Relaxed structures from a DFT study of atomic H adsorbed on Al/Ni-terminated NiAl(110) precovered with 10.7 H per nm²

They can include metastable forms and reference structures, such as a clean host or a free molecule. Learned potentials proposed many of the starting structures, and made any amorphous part.

A slab (Al32H11Ni32), relaxed in rev-vdW-DF2 with the first 32 atoms held:
75
Lattice="9.9787 0 0 -3.3262 9.408 0 0 0 20" pbc="T T F"
Ni 0 0 6
Al 2.495 0 6
Ni 4.989 0 6
Al 7.484 0 6
Al -0.832 2.352 6
Ni 1.663 2.352 6
Al 4.158 2.352 6
Ni 6.652 2.352 6
Ni -1.663 4.704 6
Al 0.832 4.704 6
Ni 3.326 4.704 6
Al 5.821 4.704 6
Al -2.495 7.056 6
Ni 0 7.056 6
Al 2.495 7.056 6
Ni 4.989 7.056 6
Al 0.832 1.176 8.037
Ni 3.326 1.176 8.037
Al 5.821 1.176 8.037
Ni 8.316 1.176 8.037
Ni 0 3.528 8.037
Al 2.495 3.528 8.037
Ni 4.989 3.528 8.037
Al 7.484 3.528 8.037
Al -0.832 5.88 8.037
Ni 1.663 5.88 8.037
Al 4.158 5.88 8.037
Ni 6.653 5.88 8.037
Ni -1.663 8.232 8.037
Al 0.832 8.232 8.037
Ni 3.326 8.232 8.037
Al 5.821 8.232 8.037
Al 2.491 0.001 10.006
Al 4.142 2.346 10.018
Al 9.134 2.353 10.027
Al -2.47 7.048 10.042
Ni 1.653 9.383 10.03
Al 4.158 9.406 9.999
Ni 6.654 9.398 10.045
Ni 1.664 2.381 10.095
Ni 6.661 2.376 10.066
Al 0.843 4.711 10.13
Al 5.829 4.71 10.124
Ni 0.009 7.042 10.094
Al 2.514 7.02 10.088
Ni 4.993 7.046 10.1
Ni -1.64 4.713 10.214
Ni 3.346 4.682 10.168
Ni 3.285 1.147 12.025
Al 5.807 1.139 12.022
Ni 8.274 1.136 12.026
Ni -1.611 8.279 12.05
Ni 3.385 8.307 12.036
Al 0.815 1.131 12.054
Ni -0.139 3.316 12.135
Ni 4.889 3.32 12.094
Al 0.866 8.286 12.054
Al 5.856 8.281 12.073
Al 2.36 3.612 12.191
Al 7.361 3.57 12.173
Al -0.683 5.845 12.196
Al 4.289 5.849 12.177
Ni 6.785 6.083 12.174
Ni 1.87 6.12 12.42
H 3.697 2.514 13.001
H 8.672 2.462 13.028
H -2.033 6.94 13.049
H 4.419 9.244 13.017
H -0.564 9.253 13.009
H 2.345 7.581 13.125
H 0.961 3.234 13.305
H 5.971 3.282 13.293
H 5.658 6.081 13.339
H 2.798 5.248 13.368
H 0.606 6.022 13.418

A slab (Al32H11Ni32), relaxed in rev-vdW-DF2 with the first 32 atoms held:
75
Lattice="9.9787 0 0 -3.3262 9.408 0 0 0 20" pbc="T T F"
Ni 0 0 6
Al 2.495 0 6
Ni 4.989 0 6
Al 7.484 0 6
Al -0.832 2.352 6
Ni 1.663 2.352 6
Al 4.158 2.352 6
Ni 6.652 2.352 6
Ni -1.663 4.704 6
Al 0.832 4.704 6
Ni 3.326 4.704 6
Al 5.821 4.704 6
Al -2.495 7.056 6
Ni 0 7.056 6
Al 2.495 7.056 6
Ni 4.989 7.056 6
Al 0.832 1.176 8.037
Ni 3.326 1.176 8.037
Al 5.821 1.176 8.037
Ni 8.316 1.176 8.037
Ni 0 3.528 8.037
Al 2.495 3.528 8.037
Ni 4.989 3.528 8.037
Al 7.484 3.528 8.037
Al -0.832 5.88 8.037
Ni 1.663 5.88 8.037
Al 4.158 5.88 8.037
Ni 6.653 5.88 8.037
Ni -1.663 8.232 8.037
Al 0.832 8.232 8.037
Ni 3.326 8.232 8.037
Al 5.821 8.232 8.037
Al 7.46 0.016 10.019
Al 0.886 4.688 10.028
Ni -0.018 7.029 10.038
Al 2.483 7.049 9.987
Ni 4.954 7.073 10.006
Al -0.858 9.398 10.037
Ni 4.972 0.024 10.072
Ni 9.975 0.002 10.086
Al -0.811 2.339 10.12
Al 4.176 2.357 10.127
Ni -1.61 4.666 10.067
Ni 3.376 4.687 10.088
Al 5.882 4.727 10.078
Al 7.463 7.023 10.055
Ni 1.683 2.343 10.233
Ni 6.672 2.373 10.219
Ni 1.747 5.918 12.037
Al 4.22 5.934 12.048
Ni -1.681 8.18 12.039
Al 0.812 8.175 12.039
Ni 3.246 8.205 11.962
Al 5.794 8.178 12.032
Ni 8.178 0.95 12.148
Ni 0.187 3.725 12.145
Al -0.776 5.902 12.053
Ni 3.193 0.967 12.154
Al 0.694 1.198 12.191
Al 5.688 1.198 12.177
Al 2.676 3.484 12.193
Al 7.672 3.475 12.182
Ni 5.165 3.709 12.166
Ni 6.705 5.955 12.346
H 2.025 0.103 13.043
H 7.026 0.074 13.016
H 1.337 4.589 13.038
H 2.773 6.905 12.975
H 6.395 4.445 13.116
H -2.019 6.824 13.098
H 9.28 0.941 13.325
H 4.303 0.959 13.322
H -0.906 3.714 13.318
H 4.058 3.759 13.338
H 5.598 6.683 13.258

A slab (Al32H11Ni32), relaxed in rev-vdW-DF2 with the first 32 atoms held:
75
Lattice="9.9787 0 0 -3.3262 9.408 0 0 0 20" pbc="T T F"
Ni 0 0 6
Al 2.495 0 6
Ni 4.989 0 6
Al 7.484 0 6
Al -0.832 2.352 6
Ni 1.663 2.352 6
Al 4.158 2.352 6
Ni 6.652 2.352 6
Ni -1.663 4.704 6
Al 0.832 4.704 6
Ni 3.326 4.704 6
Al 5.821 4.704 6
Al -2.495 7.056 6
Ni 0 7.056 6
Al 2.495 7.056 6
Ni 4.989 7.056 6
Al 0.832 1.176 8.037
Ni 3.326 1.176 8.037
Al 5.821 1.176 8.037
Ni 8.316 1.176 8.037
Ni 0 3.528 8.037
Al 2.495 3.528 8.037
Ni 4.989 3.528 8.037
Al 7.484 3.528 8.037
Al -0.832 5.88 8.037
Ni 1.663 5.88 8.037
Al 4.158 5.88 8.037
Ni 6.653 5.88 8.037
Ni -1.663 8.232 8.037
Al 0.832 8.232 8.037
Ni 3.326 8.232 8.037
Al 5.821 8.232 8.037
Al -0.8 2.347 10.02
Al 4.187 2.339 10.024
Ni -1.643 4.709 10.031
Al 0.845 4.695 10.007
Ni 3.332 4.692 10.047
Al 5.832 4.703 9.999
Al 2.487 7.053 10.042
Ni 1.681 2.318 10.098
Ni 6.662 2.33 10.07
Al -2.496 7.08 10.086
Ni 0.012 7.064 10.088
Ni 5.004 7.066 10.094
Al -0.837 9.392 10.132
Al 4.156 9.397 10.123
Ni 9.965 0.009 10.17
Ni 1.645 9.387 10.21
Ni 0.051 3.552 12.037
Ni 5.039 3.563 12.028
Al 7.519 3.564 12.034
Ni 1.621 5.828 12.043
Ni 6.602 5.807 12.038
Ni 3.473 1.381 12.133
Ni 8.419 1.383 12.097
Al 2.533 3.566 12.062
Al -0.844 5.824 12.052
Al 4.146 5.825 12.066
Al 0.975 1.08 12.192
Al 5.952 1.12 12.168
Ni 3.206 8.027 12.172
Al 5.697 8.248 12.179
Al 0.698 8.252 12.195
Ni -1.862 7.997 12.414
H -0.36 2.174 13.004
H 4.642 2.229 13.025
H 1.083 4.512 13.011
H 6.039 4.524 13.008
H 2.048 7.161 13.048
H 7.634 6.556 13.119
H 7.334 1.436 13.294
H 2.376 1.476 13.304
H 4.326 8.05 13.341
H -0.603 8.083 13.414
H -2.775 8.884 13.363

A slab (Al32H11Ni32), relaxed in rev-vdW-DF2 with the first 32 atoms held:
75
Lattice="9.9787 0 0 -3.3262 9.408 0 0 0 20" pbc="T T F"
Ni 0 0 6
Al 2.495 0 6
Ni 4.989 0 6
Al 7.484 0 6
Al -0.832 2.352 6
Ni 1.663 2.352 6
Al 4.158 2.352 6
Ni 6.652 2.352 6
Ni -1.663 4.704 6
Al 0.832 4.704 6
Ni 3.326 4.704 6
Al 5.821 4.704 6
Al -2.495 7.056 6
Ni 0 7.056 6
Al 2.495 7.056 6
Ni 4.989 7.056 6
Al 0.832 1.176 8.037
Ni 3.326 1.176 8.037
Al 5.821 1.176 8.037
Ni 8.316 1.176 8.037
Ni 0 3.528 8.037
Al 2.495 3.528 8.037
Ni 4.989 3.528 8.037
Al 7.484 3.528 8.037
Al -0.832 5.88 8.037
Ni 1.663 5.88 8.037
Al 4.158 5.88 8.037
Ni 6.653 5.88 8.037
Ni -1.663 8.232 8.037
Al 0.832 8.232 8.037
Ni 3.326 8.232 8.037
Al 5.821 8.232 8.037
Al 7.437 0.014 10.026
Al 0.862 4.685 10.018
Al 5.854 4.708 10.037
Ni 0.039 7.031 10.003
Al 2.51 7.058 9.987
Ni 5.008 7.074 10.041
Ni 4.952 0.013 10.088
Ni 9.932 0.041 10.061
Al 4.143 2.341 10.128
Al 9.125 2.366 10.12
Ni -1.656 4.705 10.092
Ni 3.355 4.675 10.07
Al -2.47 7.089 10.056
Al -0.885 9.379 10.081
Ni 1.644 2.327 10.21
Ni 6.632 2.356 10.242
Al -0.797 5.937 12.038
Ni 1.742 5.904 11.965
Al 4.183 5.932 12.04
Ni 6.672 5.931 12.041
Al 0.782 8.172 12.045
Ni 3.248 8.193 12.028
Al 5.776 8.213 12.044
Ni 8.134 0.98 12.144
Ni 0.139 3.752 12.146
Ni 3.152 0.995 12.168
Al 0.649 1.228 12.179
Al 5.641 1.208 12.199
Al 2.627 3.494 12.171
Al 7.623 3.505 12.193
Ni 5.12 3.736 12.156
Ni -1.713 8.159 12.345
H 6.982 0.11 13.039
H 1.289 4.622 13.013
H 6.295 4.598 13.044
H 2.672 6.911 12.982
H 1.924 0.258 13.117
H 7.009 7.293 13.099
H 4.257 0.952 13.34
H 9.227 0.985 13.316
H -0.962 3.761 13.325
H 4.006 3.765 13.32
H -0.605 7.433 13.258

A slab (Al32H11Ni32), relaxed in rev-vdW-DF2 with the first 32 atoms held:
75
Lattice="9.9787 0 0 -3.3262 9.408 0 0 0 20" pbc="T T F"
Ni 0 0 6
Al 2.495 0 6
Ni 4.989 0 6
Al 7.484 0 6
Al -0.832 2.352 6
Ni 1.663 2.352 6
Al 4.158 2.352 6
Ni 6.652 2.352 6
Ni -1.663 4.704 6
Al 0.832 4.704 6
Ni 3.326 4.704 6
Al 5.821 4.704 6
Al -2.495 7.056 6
Ni 0 7.056 6
Al 2.495 7.056 6
Ni 4.989 7.056 6
Al 0.832 1.176 8.037
Ni 3.326 1.176 8.037
Al 5.821 1.176 8.037
Ni 8.316 1.176 8.037
Ni 0 3.528 8.037
Al 2.495 3.528 8.037
Ni 4.989 3.528 8.037
Al 7.484 3.528 8.037
Al -0.832 5.88 8.037
Ni 1.663 5.88 8.037
Al 4.158 5.88 8.037
Ni 6.653 5.88 8.037
Ni -1.663 8.232 8.037
Al 0.832 8.232 8.037
Ni 3.326 8.232 8.037
Al 5.821 8.232 8.037
Ni 9.944 0.018 10.008
Al 4.132 2.343 10.037
Al 9.123 2.368 10.018
Al 2.548 7.04 10.028
Ni 1.646 9.381 10.039
Al 4.145 9.402 9.987
Ni 1.66 2.353 10.086
Ni 6.634 2.377 10.072
Al 0.851 4.691 10.12
Al 5.838 4.709 10.127
Ni 0.051 7.018 10.066
Ni 5.038 7.041 10.087
Al -2.435 7.08 10.078
Al -0.853 9.375 10.056
Ni -1.644 4.725 10.219
Ni 3.344 4.695 10.234
Al 0.805 1.124 12.035
Ni 3.309 1.125 12.038
Al 5.8 1.121 12.042
Ni 8.235 1.15 11.96
Ni 3.408 8.27 12.036
Al 5.881 8.287 12.049
Ni -0.14 3.303 12.147
Ni 1.848 6.075 12.144
Al 0.885 8.253 12.053
Ni 4.856 3.323 12.154
Al 2.357 3.551 12.191
Al 7.351 3.551 12.176
Al -0.647 5.827 12.183
Al 4.337 5.838 12.191
Ni 6.824 6.061 12.166
Ni -1.613 8.308 12.344
H 8.685 2.429 13.017
H 3.687 2.459 13.043
H 3.001 6.938 13.037
H 4.437 9.257 12.975
H -1.923 6.799 13.114
H -0.356 9.171 13.098
H 0.967 3.273 13.322
H 5.969 3.3 13.322
H 0.751 6.08 13.317
H 5.713 6.123 13.339
H -2.719 9.037 13.26

A slab (Al32H10Ni32), relaxed in rev-vdW-DF2 with the first 32 atoms held:
74
Lattice="9.9787 0 0 -3.3262 9.408 0 0 0 20" pbc="T T F"
Ni 0 0 6
Al 2.495 0 6
Ni 4.989 0 6
Al 7.484 0 6
Al -0.832 2.352 6
Ni 1.663 2.352 6
Al 4.158 2.352 6
Ni 6.652 2.352 6
Ni -1.663 4.704 6
Al 0.832 4.704 6
Ni 3.326 4.704 6
Al 5.821 4.704 6
Al -2.495 7.056 6
Ni 0 7.056 6
Al 2.495 7.056 6
Ni 4.989 7.056 6
Al 0.832 1.176 8.037
Ni 3.326 1.176 8.037
Al 5.821 1.176 8.037
Ni 8.316 1.176 8.037
Ni 0 3.528 8.037
Al 2.495 3.528 8.037
Ni 4.989 3.528 8.037
Al 7.484 3.528 8.037
Al -0.832 5.88 8.037
Ni 1.663 5.88 8.037
Al 4.158 5.88 8.037
Ni 6.653 5.88 8.037
Ni -1.663 8.232 8.037
Al 0.832 8.232 8.037
Ni 3.326 8.232 8.037
Al 5.821 8.232 8.037
Al 4.137 2.351 10.034
Al 9.127 2.35 10.035
Al -2.455 7.045 10.034
Al 2.534 7.045 10.034
Ni -3.321 9.396 10.04
Al -0.825 9.403 10.005
Ni 1.668 9.398 10.039
Al 4.165 9.404 10.006
Ni 1.656 2.368 10.085
Ni 6.646 2.369 10.085
Al 0.836 4.698 10.124
Al 5.825 4.699 10.124
Ni 0.029 7.033 10.089
Ni 5.018 7.034 10.088
Ni -1.66 4.697 10.22
Ni 3.329 4.698 10.22
Ni 3.283 1.127 12.035
Ni 8.273 1.126 12.037
Ni -1.601 8.268 12.044
Ni 3.388 8.272 12.044
Al 0.817 1.118 12.053
Al 5.805 1.121 12.052
Al 0.877 8.276 12.06
Al 5.869 8.275 12.063
Ni -0.136 3.311 12.158
Ni 4.853 3.314 12.157
Al 2.358 3.559 12.187
Al 7.348 3.558 12.186
Al -0.678 5.83 12.183
Al 4.309 5.831 12.182
Ni 1.814 6.084 12.158
Ni 6.804 6.083 12.155
H 3.686 2.456 13.041
H 8.675 2.457 13.042
H -2.005 6.927 13.039
H 2.985 6.93 13.04
H -0.584 9.237 13.011
H 4.416 9.233 13.011
H 0.976 3.297 13.331
H 5.965 3.308 13.33
H 0.701 6.101 13.33
H 5.688 6.11 13.325
